Simulation summary

Calculations on Zr<sub>3</sub>CoAl<sub>3</sub>Ge<sub>2</sub> [P-62m] with DFT (r2SCAN) yield an interband contribution to ε<sub>2</sub> at 3 eV of 19 and an interband contribution to ε<sub>2</sub> at 5 eV of 13.

With r²SCAN+rVV10 shifted to the HSE06 gap, we obtain for CsSmS<sub>2</sub> [P6<sub>3</sub>/mmc] an index of refraction at 589 nm for light polarized perpendicular to the c-axis of 2.31 and an index of refraction for c-polarized light (589 nm) of 2.23.

Calculations on chalcopyrite CdSnSb<sub>2</sub> with r²SCAN+rVV10 yield a g(E<sub>F</sub>) of 0.001 per eV per atom.

Calculations on Ba3CaGa3 [P63/mmc] with DFT (r2SCAN) yield a CIELAB lightness L* of 77, an a* coordinate in CIELAB color space of -2, a yellowness (b*) of -1 and a CIE 1976 a,b chroma of 2.